DFT results

| Formula | Symmetry | Case | Functional | Remark | Substitutional energy [eV] |
|---|---|---|---|---|---|
| In$_{3}$N$_{2}$P | Cmc2$_{1}$ | Mg replacing In (site 3 of 3), 1/12 substitution | r2SCAN | - | -0.61 |
| Sc$_{4}$SbS$_{3}$ | P6$_{3}$/mmc | Mn replacing Sb, 1/6 substitution | SevenNet-0 (machine-learned potential) | - | 3.20 |
| Ba$_{2}$Hf$_{3}$O$_{8}$ | C2/m | P replacing O (site 1 of 3), 1/16 substitution | vdW-DF | doubtful: it includes the strain energy of another functional's geometry | 6.48 |
| ZrSe3 | P21/m | Zn substituting for Se (site 2 of 3), 1 in 24 | r2SCAN+rVV10 | doubtful: a label or description may not fit the structure that was computed | 0.36 |
| Mg$_{2}$NbRh$_{4}$In | P4/mmm | Ge replacing In, 1/4 substitution | HSE06 | - | 0.07 |
| Ca$_{2}$PdZn$_{4}$Si$_{3}$ | P$\bar{4}$m2 | Ga replacing Zn (site 3 of 3), 1/12 substitution | PBEsol | doubtful: it relaxed to a cell whose proportions differ from the given one's by over 8% | -0.32 |
| ZnSe | P4$_{2}$/mnm | P replacing Se, 1/16 substitution | PET-OMAD-S (machine-learned potential) | - | 1.48 |
| BaPtZn | P6$_{3}$/mmc | In replacing Zn, 1/12 substitution | HSE06 | - | 0.12 |
| Y$_{3}$SnC | Pm$\bar{3}$m | Cd replacing Sn, 1/8 substitution | r2SCAN | - | 1.04 |
| chalcopyrite CuInTe$_{2}$ | - | Co replacing Cu, 1/8 substitution | PBEsol | doubtful | 0.92 |
| In$_{2}$Al$_{3}$As$_{3}$Sb$_{2}$ | Imm2 | Te replacing Sb (next to 4 Al), 1/10 substitution | PET-OMat-S (machine-learned potential) | - | -0.33 |
| PdAgSn4 | P4/mmm | Pb substituting for Sn, 1 in 16 | LDA | doubtful: it includes the strain energy of another functional's geometry | 0.29 |
| Ta4InC2P | P-6m2 | Hf substituting for Ta (site 1 of 2), 1 in 16 | LDA | doubtful: it includes the strain energy of another functional's geometry | -0.80 |
| La$_{4}$RuZn$_{2}$ | C2/m | Ni replacing Ru, 1/4 substitution | PET-OMat-S (machine-learned potential) | - | 0.28 |
| Y$_{4}$AsSe$_{3}$ | Pm$\bar{3}$m | Cl replacing Se, 1/12 substitution | HSE06 | - | 1.58 |
| La$_{5}$Sn$_{2}$O$_{12}$ | C2/m | Tl replacing Sn, 1/4 substitution | vdW-DF2 | doubtful: it includes the strain energy of another functional's geometry | 4.61 |
| Sn$_{3}$Ge$_{2}$Si$_{7}$ | P3m1 | Pb replacing Sn (site 3 of 3), 1/9 substitution | SevenNet-l3i5 (machine-learned potential) | - | 0.86 |
| Mg$_{4}$In$_{5}$Ga | P4/mmm | Cd replacing Ga, 1/4 substitution | PET-OMat-S (machine-learned potential) | - | 0.00 |
| CoCuIn$_{2}$ | P6/mmm | Cd replacing In (next to 6 Cu), 1/18 substitution | MACE-MPA-0 (machine-learned potential) | - | 0.06 |
| Hf$_{3}$Zr$_{2}$CN$_{4}$ | I4/mmm | Bi replacing Zr, 1/10 substitution | PET-OMat-S (machine-learned potential) | - | 7.12 |
| Ni$_{3}$C | R$\bar{3}$c | Cl replacing C, 1/8 substitution | r2SCAN | - | 2.55 |
| MgNbIrNi | F$\bar{4}$3m | Ag replacing Ir, 1/8 substitution | AM05 | doubtful: it includes the strain energy of another functional's geometry | 1.62 |
| Cd$_{3}$SSe$_{2}$ | P3m1 | Ga replacing Cd (site 3 of 6), 1/18 substitution | vdW-DF3-opt2 | doubtful: it includes the strain energy of another functional's geometry | 0.56 |
| InGa$_{7}$P$_{8}$ | R3m | Te replacing P (site 3 of 8), 1/24 substitution | r2SCAN | - | 1.71 |
| MgHg$_{2}$Te$_{3}$ | P3m1 | P replacing Te (site 3 of 6), 1/18 substitution | MACE-MPA-0+D3(BJ) (machine-learned potential) | - | 0.86 |
| Sr$_{2}$MgIr$_{4}$Sb$_{3}$ | P$\bar{4}$m2 | Pb replacing Sb (5-fold site), 1/12 substitution | r2SCAN+SOC | doubtful: it includes the strain energy of another functional's geometry | 1.13 |
| Ta$_{2}$Pd$_{3}$ | I4/mmm | W replacing Ta, 1/10 substitution | r2SCAN+SOC | doubtful: it includes the strain energy of another functional's geometry | 0.73 |
| CdI2-type SiS$_{2}$ | - | Ru replacing Si, 1/9 substitution | r2SCAN+D3(BJ) | - | 1.04 |
| Al$_{8}$C$_{3}$N$_{4}$ | R$\bar{3}$m | Ta replacing Al (next to 3 C), 1/24 substitution | SevenNet-0 (machine-learned potential) | - | -0.83 |
| 1T-NbS2 | P-3m1 | Zn substituting for Nb, 1 in 9 | MACE-MPA-0 (machine-learned potential) | doubtful: it includes the strain energy of another functional's geometry | 2.48 |
| Cu$_{6}$MnO$_{8}$ | I4/mmm | Li replacing Cu, 1/12 substitution | PBEsol | doubtful | -2.21 |
| Sc$_{3}$InAl$_{3}$N$_{7}$ | Cm | Mg replacing Sc (site 3 of 3), 1/9 substitution | MACE-MPA-0 (machine-learned potential) | - | 1.90 |